crystal	space group	case	functional	remark	result	experiment
tetragonal Na₂CdGeS₄	I4̄2m, #121	-	vdW-DF3-opt1	-	mean electron mass 0.49 electron masses	-
monoclinic SrMgO₄	C2, #5	-	r²SCAN	-	mean electron mass 1.47 electron masses	-
scheelite ZrGeO₄	-	biaxially strained by -0.8% in the (100) plane	LAK	-	calculated band gap 4.87 eV	-
tetragonal Ba₂SrCa₇Mg₂	I4mm, #107	-	rev-vdW-DF2	doubtful: it includes the strain energy of another functional's geometry	energy of formation 0.00 eV per atom	-
inverse Heusler Mn2RuSn	F-43m	-	r²SCAN	-	density of states within about 0.2 eV of the Fermi level 0.304 states/eV per atom; mean Fermi velocity 5.086 10⁵ m/s; spin polarisation near the Fermi level 75.65 %; largest spin moment on one atom 4.006 μB	-
tetragonal SrCu₂O₂	I4₁/amd, #141	uniaxial strain ε = +1.6% along [110]	sX-LDA	-	calculated band gap 3.38 eV	unstrained SrCu2O2 (I41/amd): band gap = 3.3 eV (298 K)
cubic SrCaAgAs	F4̄3m, #216	-	B3PW91	-	calculated smallest direct gap 0.665 eV	-
orthorhombic La₂RuPtSi₆	Amm2, #38	-	HSE	-	calculated band gap 0.00 eV	-
orthorhombic La₂Mn₂O₃Te₂	Immm, #71	-	PET-OMat-S (machine-learned potential)	-	volume 20.9 Å³ per atom	-
hexagonal Hf₄AlN₂Te	P6̄m2, #187	-	MACE-MPA-0 (machine-learned potential)	-	elastic constant C44 94.09 GPa; Poisson's ratio (Hill average) 0.277; longitudinal speed of sound in a polycrystal 4.718 km/s; transverse speed of sound in a polycrystal 2.620 km/s; elastic Debye temperature 342.9 K	-
InAlP2	Pmmn	-	MACE-MPA-0 (machine-learned potential)	-	energy of formation -0.16 eV per atom	-
1T-NbSe2	P-3m1	+3.6% shear strain between [11-20] and [0001]	HSE06+D3(BJ)	-	lowest optical phonon at the zone centre (negative if imaginary) 158.4 cm⁻¹	-
AgZnAsO4	I-4	-	mBJ	-	calculated smallest direct gap 3.281 eV	-
trigonal In₂PN	P3m1, #156	-	GGA-PBEsol	-	volume 20.0 Å³ per atom	-
tetragonal Mg₄As₂O	I4/mmm, #139	-	GGA-PBEsol	-	lowest optical phonon at the zone centre (negative if imaginary) 117.0 cm⁻¹; mean electronic relative permittivity 9.867; long-wavelength refractive index (mean over directions) 3.141	-
YAgPb2S4	P2/m	-	TM	-	calculated smallest direct gap 1.349 eV	-
Pd	Fm-3m	-1.5% biaxial strain in the (111) plane	GGA-PBEsol	-	resistivity at 300 K 7.2 μΩ cm	unstrained Pd (Fm-3m): resistivity = 10.8 μΩ cm (bulk value)
Nb2RuZn	P4/mmm	-	r²SCAN	-	volume 16.0 Å³ per atom	-
rhombohedral SnSe₂	R3̄m, #166	-	r²SCAN+rVV10	-	calculated band gap 0.55 eV	SnSe2 (phase not stated): band gap = 1.0 eV (indirect, bulk)
cubic MgHfCoGa	F4̄3m, #216	-	HSE	-	calculated band gap 0.00 eV	-
monoclinic Sc₂PS	C2/m, #12	-	r²SCAN	-	calculated band gap 0.00 eV	-
tetragonal LaNbO₄	-	uniaxial strain ε = -1.5% along [001]	SOGGA	-	energy relative to the unstrained cell 1.445 meV/atom; uniaxial stress, positive in tension -2.004 GPa	-
PdPt5Ag2	P2/m	-	EAM (force field)	-	shear modulus (Hill average) 55.35 GPa; Young's modulus (Hill average) 152.4 GPa; highest zone-centre vibration of the computed cell 221.6 cm⁻¹; energy of mixing from Pt3Ag and Pd3Ag in the R-3m structure 24.25 meV/atom; Poisson's ratio (Hill average) 0.376; longitudinal speed of sound in a polycrystal 3.966 km/s	-
RuNi8	I4/mmm	-	HSE	-	volume 11.6 Å³ per atom	-
Cu2CdGeS3Se	Cm	-	AM05	doubtful: it includes the strain energy of another functional's geometry	energy of formation -0.35 eV per atom	-
CsAgS	P63/mmc	on the lattice of RbAgS	HSE	-	calculated smallest direct gap 1.795 eV	-
hexagonal Sc₂GeN	P6₃/mmc, #194	-	LDA	-	volume 14.6 Å³ per atom	-
tetragonal Sc₂PSe	P4/mmm, #123	keeping the Sc₂AsSe lattice	TPSS	-	density of states within about 0.2 eV of the Fermi level 0.401 states/eV per atom; mean Fermi velocity 6.196 10⁵ m/s	-
trigonal In₆P₄AsSb	P3m1, #156	-	GGA-PBEsol	-	bulk modulus 59 GPa	-
BeMg4S4Te	R3m	-	r²SCAN+D4	-	hole mass (harmonic mean over directions) 0.439 m_e	-
CoAl3	P4/mmm	-	r²SCAN	-	density 4.214 g/cm³; mean distance to the nearest neighbour 2.522 Å; lattice constant a 2.731 Å; lattice constant c 7.390 Å; mean distance from the Co site to its 12 nearest neighbours 2.545 Å	-
tetragonal Tl₂ZnGeS₄	I4̄2m, #121	keeping the Tl₂CdGeS₄ lattice	evGW0@PBEsol	-	calculated band gap 1.84 eV	-